With transition-state theory on optB88-vdW//r2SCAN+rVV10, we obtain for MoCl5 adsorbed on a full inhibitor layer of pivalic acid (bound by tBuCOOH + NH2* → C5H9O2* + NH3; 3.4 per nm²), less one molecule per cell, on amorphous Si3N4 with 4.3 NH2 and 4.3 NH per nm² (1.16 nm² cell) (remark: not checked against measurements; one patch of a glass that a learned potential made; the slab has a lower form; with estimated vibrations) a Arrhenius activation energy of molecular desorption (400 °C) of 1.25 eV, a log10 of the rate constant of molecular desorption in s⁻¹ (250 °C) of 7.0, a log10 of the rate constant of molecular desorption in s⁻¹ (400 °C) of 9.7 and a log10 of the rate constant of molecular desorption in s⁻¹ (550 °C) of 11.4.
Calculations on a single gas-phase pair of neutral Sr and Pd atoms (lowest electronic state found, head-on collision, vs. center-of-mass energy) with scalar-relativistic Hartree-Fock (remark: not checked against measurements) yield a distance of closest approach (at 1000 eV) of 0.672 Å and a distance of closest approach (at 3000 eV) of 0.4751 Å.
Calculations on zinc-blende-type AlN alloyed with Ca and Ti at cation fractions of 12.5% and 12.5%, respectively (zero pressure, one Al₃₆Ca₆Ti₆N₄₈ SQS) with HSE06 on r2SCAN+rVV10 geometries (remark: this method missed its lab check) yield a calculated band gap (counting any defect levels) of 2.68 eV.
With PBEsol on r2SCAN+rVV10 geometries, we obtain for a vacuum-separated Hf₀.₅Zr₀.₅O₂ (112) slab containing 8 cation planes and constructed from the tetragonal structure (space group P42/nmc) (Miller indices referred to a 3.6 × 3.6 × 5.2 Å cell, alternating Hf and Zr planes, 3 HF adsorbed per 37 Å² cell on each surface) (remark: not checked against measurements; it may have no barrier to the lower form; sensitive to the arrangement of H; only metastable) a magnitude of the difference between its faces' vacuum levels of 0.00 eV.
Calculations on the band of the antisymmetric deformation of SiH3 bonded to O (2 modes per cell) at the reacting site before the step O-H* + O-SiH3* → (O)2SiH2* + H2 (earlier: SiH3(NiPr2) binds at O-H and loses NiPr2 as HNiPr2) on a-SiO₂ (4.1 OH/nm²) (1.5 nm² supercell) with GGA-PBEsol (remark: such values missed their lab check in r2SCAN+rVV10; one small patch, and a learned potential made the glass) yield a harmonic wavenumber (intensity-weighted mean) of 908 cm-1.
Calculations on (Al, Ta) co-doped monoclinic Hf₀.₅Zr₀.₅O₂ (P21/c) with 12.5% Al and 12.5% Ta on the cation sites (zero pressure, one Hf₁₂Zr₁₂Al₄Ta₄O₆₄ SQS) with DFT-LDA (remark: not checked against measurements) yield an energy relative to the polar Pca21 phase of -55.4 meV per formula unit.
With rev-vdW-DF2, we obtain for MoO₂Cl₂ on Mo(110) with 7.1 preadsorbed NH per nm² (1.12 nm² surface supercell) (remark: this method missed its lab check on clean surfaces; the layer rearranges into a higher form than its reference, and a lower one may exist; an adsorbed state may be short-lived; it may split as it lands; the layer has a lower arrangement that the search missed; the search may have missed a lower arrangement of the layer) an adsorption energy (negative if bound) of -4.44 eV and a change in adsorption energy from the clean surface (positive if weaker) of 0.55 eV.
With CCSD(T)//ωB97X-D3(BJ), we obtain for the gas-phase dissociative ionization e⁻ + SiMeCl → SiCl + CH3⁺ + 2 e⁻ (remark: not checked against measurements) a thermochemical threshold energy at 0 K of 12.91 eV.
Calculations on a single gas-phase pair of neutral H and Os atoms (Os → H (at rest), vs. E_lab, classical scattering on the repulsive part of V(r), lowest state found) with scalar-relativistic r2SCAN (remark: not checked against measurements) yield a nuclear stopping cross section (at 18972 eV) of 235 eV Å², a nuclear stopping cross section (at 56916 eV) of 352 eV Å², a nuclear stopping cross section (at 189720 eV) of 456 eV Å² and a nuclear stopping cross section (at 569161 eV) of 506 eV Å².
Calculations on a nitrogen interstitial defect (Nᵢ) in sapphire (Al₂O₃) (charge 0, spin 1/2, about C1 symmetry, nucleus: Al with 5 O at 1.83 to 2.08 Å and 1 N at 1.92 Å, 1.92 Å from the atom with the most spin) with HSE yield a quadrupole coupling eQVzz/h of ²⁷Al of -9.29 MHz, a field-gradient asymmetry η of 0.55, a net spin on the atom (in its Voronoi cell) of -0.002 electrons, a net s spin on the atom (in its PAW sphere) of -0.002 electrons and a net p spin on the atom (in its PAW sphere) of -0.003 electrons.
With transition-state theory on HSE06-D3(BJ)//r2SCAN+rVV10, we obtain for the reaction Si2H6 → SiH2(SiH3)* + H* (opening one of the surface's Si-Si bonds) on 2×1-reconstructed Si(100) with both atoms of each dimer terminated by one Cl apiece (1.18 nm² supercell, gas pressure 10 Pa) (remark: r2SCAN+rVV10 missed its lab check on sticking probabilities; a higher saddle may lie on the way; a lower, reacted state exists; with estimated vibrations) a log10 of the rate constant of the reaction from the adsorbed state in s⁻¹ (250 °C) of -8.8.
Calculations on a copper-on-gallium substitution (Cu(Ga)) in wurtzite GaN (P6₃mc) (charge 0, spin 1, about Cs symmetry, nucleus: Cu with 4 N at 1.96 to 1.99 Å, part of the defect and with the most spin) with HSE (remark: transition-metal guests' couplings missed their lab check; the orbital term is left out, and may be large) yield an axial ⁶³Cu hyperfine coupling b (A∥ = a + 2b) of 44.2 MHz.
Calculations on single Ru atom on S-deficient freestanding monolayer 1T-TiS₂, with a closest pair of S atoms removed from the top and bottom surfaces (at the saddle point for penetration through the sheet) with r2SCAN+rVV10 yield a distance from the sheet's mid-plane of 0.21 Å, a Bader charge of Ru of -0.31 e, a shortest Ru-Ti distance of 2.24 Å, a shortest Ru-S distance of 2.39 Å and a deformation energy of the sheet of 0.97 eV.
With r²SCAN, we obtain for Ir (Fm-3m) (pulled along [100] under a steady isostatic pressure of 4 GPa, otherwise free to deform, stress and strain zeroed after pressurization) (remark: past the first instability in r2SCAN) a volume change (at 27.5% tensile strain) of 13.7 %, a volume change (at 30% tensile strain) of 15.1 % and a volume change (at 32.5% tensile strain) of 16.4 %.
Calculations on the reaction [C5H13O2Si]* + Ru(tmm)(CO)3 → [C5H13O2Si]Ru(tmm)(CO)2* + CO (Ru(tmm)(CO)3 = tricarbonyl(trimethylenemethane)ruthenium) at a full inhibitor layer of trimethoxy(propyl)silane (bound by Si(nPr)(OMe)3 + H* → SiC5H13O2* + CH4O; 2.0 per nm²) on amorphous TiO₂ surface with an OH density of 4.1 nm⁻² (1.46 nm² supercell, gas pressure 10 Pa) with transition-state theory on ωB97M-V//r2SCAN+rVV10 (remark: not checked against measurements; an unconfirmed saddle; one patch of a glass that a learned potential made; with estimated vibrations) yield a log10 of the net rate per site in s⁻¹, ignoring competing reactions (150 °C) of -11.8, a log10 of the net rate per site in s⁻¹, ignoring competing reactions (250 °C) of -9.7 and a log10 of the net rate per site in s⁻¹, ignoring competing reactions (350 °C) of -8.3.
With GGA-PBEsol, we obtain for Sn ad-cluster of 6 atoms on Ru(0001) (lowest-lying isomer found, unreacted with the support) (remark: the same calculation in r2SCAN+rVV10 missed its lab check; the program warned about an electronic state) a binding energy per atom against free atoms (positive if bound) of 4.98 eV.
Calculations on the singly charged C₅H₇O₂ anion in the aqueous phase (singlet; ligand, in any protonation state: acetylacetonate) with B3LYP-D4/C-PCM with 12 explicit outer waters yield a mean number of hydrogen bonds donated to the outer waters of 0.0 and a mean number of hydrogen bonds accepted from the outer waters of 5.3.
Calculations on MoO2Cl2 adsorbed on a full inhibitor layer of butylphosphonic acid (bound by BuPO3H2 + OH* → PC4H10O3* + H2O; 4.7 per nm²) on amorphous Ta2O5 with 4.7 OH per nm² (1.27 nm² cell) with rev-vdW-DF2//r2SCAN+rVV10 (remark: not checked against measurements; one patch of a glass that a learned potential made; the slab has a lower form) yield a molecular adsorption energy (negative if bound) of -0.40 eV.
Calculations on gaseous GaMe2F with PBE0-D3(BJ) yield a Ga-C distance (centre to ligand) of 1.941 Å, a Ga-F distance (centre to ligand) of 1.770 Å, an intrinsic atomic orbital charge on the central Ga of 1.16 e and a Bader charge on the central Ga of 1.51 e.
With HSE06-D3//r2SCAN+rVV10, we obtain for SiCl4 adsorbed on bare zinc-blende ZnS(110) (coverage 0.82 per nm², intact) (remark: the same calculation in r2SCAN+rVV10 missed its lab check; at best metastable, as a reacted form is lower in r2SCAN+rVV10) an adsorption energy (negative if bound) of -0.71 eV.
Calculations on a freestanding 1.06 nm thick membrane with (110) surface orientation, made of IrAl (Pm-3m) (5 layers of atoms, upper face decorated with ordered chlorine adatoms (7.9 nm⁻²), J ∥ [1-10], T = 300 K) with PBEsol on rescaled r2SCAN geometries (remark: not checked against measurements; the adsorbed atoms are so close that they probably repel and overlap) yield a ballistic conductance per width of 4.77 G₀/nm, a ballistic conductance per cross-sectional area of 0.350 ×10¹⁵ S/m², a ratio to the bulk's ballistic conductance per area of 1.09, a ratio to the bulk's conductivity (at the same constant relaxation time) of 0.664 and a ratio to the clean film's ballistic conductance (along the same crystal direction) of 0.639.
Calculations on the gas-phase reaction SiMe3(vinyl) → SiHMe3 + C2H2 with transition-state theory on r2SCAN-D4//PBE0-D3(BJ) (remark: not checked against measurements) yield a log10 of the high-pressure rate constant in s⁻¹ (200 °C) of -25.0, a log10 of the high-pressure rate constant in s⁻¹ (300 °C) of -18.2 and a log10 of the high-pressure rate constant in s⁻¹ (400 °C) of -13.4.
With PBE0-D3(BJ), we obtain for the gas-phase reaction Y(OMe)3 + NH3 → Y(NH2)(OMe)2 + MeOH (remark: not checked against measurements) a reaction enthalpy at 298 K of 77.5 kJ/mol and a reaction entropy at 298 K and 1 bar of -4 J/(mol K).
Calculations on RhCl(ads) on Rh(111) with r2SCAN+rVV10//rev-vdW-DF2 (remark: the same calculation in rev-vdW-DF2 missed its lab check; the slab's lower magnetic state isn't used) yield a formation energy (against Rh(s), HCl(g) and H2(g)) of 0.11 eV.
Calculations on a free-standing HfO₂ slab (parent phase: monoclinic P21/c, orientation: (001), cation layers: 6) (2 added O (peroxo) per side per 26 Å² cell) with one-shot HSE06 on r2SCAN+rVV10 orbitals and geometries (remark: not checked against measurements) yield a surface energy (mean of both faces, relative to the crystal and free O2 at 0 K) of 2.18 J/m2, an energy relative to the bulk monoclinic (P21/c) phase and free O2 at 0 K of 597.6 meV per cation, an energy change from the bare film (per O added as a peroxide, taking up O2, negative if favorable) of 0.463 eV and a change in ionisation energy from the bare film (from the bulk band edge, mean of both faces) of 1.12 eV.
With ωB97M-V/SMD//B3LYP-D4, we obtain for the aqueous cleavage of the Ge-O bond of Ge(OH)3-OH by H3PO4 (3 further explicit waters, etchant at 1 mol/L, associative path) (remark: this method missed its lab check) an electronic energy of the reactant complex relative to the separated reactants of -54.1 kJ/mol, an electronic energy of the first transition state relative to the separated reactants (Ge-O forms and H transfer) of -22.2 kJ/mol, an electronic energy of the first intermediate relative to the separated reactants (adduct) of -50.7 kJ/mol, an electronic energy of the second intermediate relative to the separated reactants (adduct) of -51.7 kJ/mol, an electronic energy of the second transition state relative to the separated reactants (Ge-O breaks) of -43.4 kJ/mol and an electronic energy of the product complex relative to the separated reactants of -57.4 kJ/mol.
With r²SCAN, we obtain for an O atom (bonded to 3 Ga; 2.67 Å from the defect) at interstitial H (charge -1; as H on metal; nearest metals Zn at 1.7 Å, Ga at 1.8 Å, In at 2.6 Å, Ga at 3.2 Å and Zn at 3.2 Å) in In-Ga-Zn oxide (amorphous, 3:1:2 metal atomic ratio) (remark: not checked against measurements; a learned potential made the glass; usually not the lowest form at this charge; without the cell's charged background, about 0.2 eV higher per unit of positive charge; with the core hole its sign may differ) an initial-state O 1s binding-energy shift (relative to its element's mean in the defect-free film) of -0.43 eV and an initial-state O 1s binding-energy shift (relative to the same atom without the defect) of -0.30 eV.
With HSE06 on r2SCAN geometries, we obtain for an In atom (bonded to 6 O; 3.46 Å from the defect) at interstitial H (charge -1; as H on metal; nearest metals In at 1.8 Å, In at 2.1 Å, In at 3.1 Å, In at 3.5 Å and In at 3.7 Å) in amorphous In-Ga oxide (In:Ga = 3:1) (remark: such values missed their lab check, which had only other elements; a learned potential made the glass; usually not the lowest form at this charge) a quadrupole coupling C_Q of ¹¹⁵In of -238 MHz.
With scalar-relativistic ωB97M-V, we obtain for a single gas-phase pair of neutral F and Cu atoms (lowest-energy state found, with respect to the isolated atoms) (remark: not checked against measurements) an interaction energy (1 Å apart) of 29.75 eV, an interaction energy (1.1 Å apart) of 15.18 eV, an interaction energy (1.2 Å apart) of 6.399 eV, an interaction energy (1.3 Å apart) of 1.251 eV, an interaction energy (1.4 Å apart) of -1.667 eV and an interaction energy (1.5 Å apart) of -3.236 eV.
Calculations on a Zn atom (bonded to 4 O; 4.00 Å from the defect) at interstitial H (charge -1; as H on metal; nearest metals Zn at 1.7 Å, Zn at 2.0 Å, Zn at 2.2 Å, Zn at 3.0 Å and Ga at 3.2 Å) in amorphous oxide of Ga and Zn in the atomic ratio 1:5 with LAK on r2SCAN geometries (remark: such values missed their lab check; a learned potential made the glass; usually not the lowest form at this charge) yield a quadrupole coupling C_Q of ⁶⁷Zn of -18.1 MHz.
With HSE06-D3(BJ)//r2SCAN+rVV10, we obtain for the etch step CH2F2(g) → CH2F (on 1 Mg and 1 O) + F (on 1 Mg) (CH2F2 breaking its C-F bond) on bare MgO(100) (1.41 nm² cell) a calculated gap of the thin slab with its surface states (before the step) of 4.87 eV, a highest occupied level of the slab (before the step, relative to vacuum) of -6.11 eV, a lowest unoccupied level of the slab (before the step, relative to vacuum) of -1.24 eV, a calculated gap of the thin slab with its surface states (at the transition state) of 3.58 eV and a calculated gap of the thin slab with its surface states (with the products adsorbed) of 4.90 eV.
Calculations on an O atom (neighbours Ga at 1.84 Å (which has 4 O), In at 2.05 Å (4 O), In at 2.20 Å (6 O)) in amorphous InGaZnO₄ cooled from the melt at 270 K/ps (melt-quench model no. 2, without defects) with HSE06 ΔSCF on r2SCAN geometries (remark: not checked against measurements; a learned potential made the glass) yield a core-level O 1s binding-energy shift (relative to its element's mean in the defect-free film) of 0.29 eV.